Calculated properties

Crystal & Symmetry & System & Method & Remark & Result \\
\hline
monoclinic WNb₂Se₆ & No. 12 & - & rVV10 & - & formation energy -0.62 eV per atom \\
rhombohedral Mo₂NbHf₃N₆ & No. 146 & tungsten incorporated on the hafnium sublattice (WHf) (site 3 of 3), 1 in every 12 substituted & r2SCAN+D3(BJ) & doubtful & substitution energy 2.52 eV \\
tetragonal LiAlO₂ (lithium aluminum oxide) & No. 141 & (110) surface plane, film thickness 9.6 Å & GW (G0W0@r2SCAN) & doubtful & calculated band gap 6.61 eV \\
Nowotny–Juza lithium zinc arsenide & - & (110) surface plane, film thickness 12.5 Å & r²SCAN & - & surface energy 0.58 J/m² \\
rhombohedral InPdPtLa & No. 160 & (112̄0) surface plane, film thickness 9.2 Å & HSE06 & - & work function 3.81 eV \\
Ta2S & - & V substituting for Ta (13-fold site) in a sheet, 25% V & r²SCAN & doubtful & work function 4.54 eV \\
AgInSe2 & Pna21 & (100) surface, 7.3 Å film & optB88-vdW & - & electron affinity 4.70 eV \\
tetragonal Cu₂NiMo & No. 99 & - & r2SCAN+rVV10 & - & formation energy 0.08 eV per atom \\
monoclinic Cu₄Au₂Pt₃ & No. 12 & - & GGA-PBEsol & - & density of states within about 0.2 eV of the Fermi level 0.422 states/eV per atom; shear modulus (Hill average) 57.91 GPa; Young's modulus (Hill average) 158.9 GPa; Poisson's ratio (Hill average) 0.372; longitudinal speed of sound in a polycrystal 4.172 km/s; transverse speed of sound in a polycrystal 1.882 km/s \\
cubic ordered Hf₀.₅Zr₀.₅Fe₂ & No. 216 & manganese incorporated on the iron sublattice (MnFe), 1 in every 16 substituted & GGA-PBEsol & - & density of states within about 0.4 eV of the Fermi level 0.922 states/eV per atom; spin polarisation near the Fermi level -8.02 %; net spin moment of the cell 23.68 μB; largest spin moment on one atom 1.766 μB \\
Zr2WTi2C5 & R3m & Hf substituting for Zr (site 1 of 2), 1 in 8 & r²SCAN & - & density of states within about 0.4 eV of the Fermi level 0.233 states/eV per atom \\
tetragonal InPtRhSc & No. 119 & - & GGA-PBEsol & - & elastic constant C13 145.7 GPa; elastic constant C33 229.5 GPa; elastic constant C44 90.77 GPa; Poisson's ratio (Hill average) 0.318; longitudinal speed of sound in a polycrystal 4.749 km/s; transverse speed of sound in a polycrystal 2.452 km/s \\
monoclinic GaAgP₂S₆ & No. 5 & two-dimensional structure, layer number N = 1 & N12-SX & - & ionization energy 6.38 eV \\
tetragonal Ti₂GeO₆ & No. 136 & (001) surface plane, film thickness 13.2 Å & TASK & - & ionization energy 5.98 eV \\
Fe2CoPt & I-4m2 & (100) surface, 5.4 Å film & GGA-PBEsol & - & surface energy 2.63 J/m² \\
hexagonal Rh₃La₂Ge & No. 194 & (101̄0) surface plane, film thickness 9.7 Å & HSE06 & - & calculated band gap 0.00 eV \\